Computed values

At the transition-state theory on rev-vdW-DF2//r2SCAN+rVV10 level, the reaction MoOCl4 → MoOCl3* + Cl* at a full inhibitor layer of trimethoxy(propyl)silane (bound by Si(nPr)(OMe)3 → SiC5H13O2* + CH2O* + ½ H2; 2.0 per nm²), less one molecule per cell, on bare (110) face of tungsten (1.48 nm² cell, gas at 10 Pa) (remark: not checked against measurements; an unconfirmed saddle; other bonds change too; the reference layer relaxed to a lower form; with estimated vibrations) shows a log10(k/s⁻¹) from the adsorbed state at 400 °C of 11.9.

At the transition-state theory on r2SCAN+rVV10 level, benzoic acid adsorbed on methylated a-SiO2 (SiOCH model) with 2.8 Si-CH3 and 1.4 OH per nm² (1.45 nm² cell, gas at 10 Pa) (remark: not checked against measurements; one patch of a glass that a learned potential made; the slab may have a lower form) shows a log10(equilibrium coverage) of the molecularly adsorbed species at 250 °C, as a fraction of sites and with reactions neglected of -6.1.